| Formula | System | Method | Remark | Si(attacked)–N(leaving) distance [Å] | Distance from the molecule-derived Cl to the attacked Si site [Å] | Distance between the Cl of the molecule and the transferred H [Å] | Distance between the leaving N and the transferred H [Å] |
|---|---|---|---|---|---|---|---|
| Si₂N₂O (amorphous) | reaction Si-N + HCl → Si-Cl + H-N of one molecule with one Si-N bond, product, from one representative scissile bond (1.72 Å) with the attacked Si centre bound to 4 N and the leaving-group N bound to 3 Si at 118° and 128° to the scissile bond | r2SCAN+rVV10 | a learned potential made the glass; other bonds change too; the molecule splits at another bond first; the attacked bond doesn't fully break | 1.91 | 2.23 | 3.86 | 1.04 |
| Hf₂Si₂O₅N₂ (amorphous) | reaction Si-N + HCl → Si-Cl + H-N of one molecule with one Si-N bond, at one 1.7 Å bond picked for a low transition state, with the attacked Si bonded to 3 O and 1 N, and the leaving N to 2 Si and 2 Hf at angles of 88°, 121° and 142° to the bond, with the molecule beside it, before it reacts | r2SCAN+rVV10 | a learned potential made the glass | 1.71 | 3.19 | 1.35 | 3.70 |